Simulation summary

orthorhombic Pd5NiGeSi2(010) surface (Amm2), 16.9 Å slab | HSE06 (remark: doubtful: it includes the strain energy of another functional's geometry) | γ_surf: 1.5 J m⁻²
hexagonal Hf4C2AsSe(11-20) surface (P-6m2), 8.5 Å slab | rev-vdW-DF2 (remark: doubtful: it includes the strain energy of another functional's geometry) | γ_surf: 2.4 J m⁻²
tetragonal In4GaAs5(100) surface (I-4m2), 6.4 Å slab | PBEsol | γ_surf: 0.6 J m⁻²
tetragonal HfNi2Cu(100) surface (I4/mmm), 7.5 Å slab | mBEEF (remark: doubtful: it includes the strain energy of another functional's geometry) | γ_surf: 2.2 J m⁻²
IrRhPd (P-3m1), (10-10) surface, 7.0 Å film | PET-OMAD-S (machine-learned potential) | γ_surf: 2.4 J m⁻²
hexagonal KSrBi(10-10) surface (P6_3/mmc), 15.3 Å slab | r2SCAN | γ_surf: 0.8 J m⁻²
tetragonal PdAuIn4(101) surface (P4/mmm), 14.9 Å slab | LDA (VWN) (remark: doubtful: it includes the strain energy of another functional's geometry) | γ_surf: 0.9 J m⁻²
rhombohedral Zn5SSe3Te(11-20) surface (R3m), 4.0 Å slab | PBEsol+D3(BJ) (remark: doubtful: it includes the strain energy of another functional's geometry) | γ_surf: 0.6 J m⁻²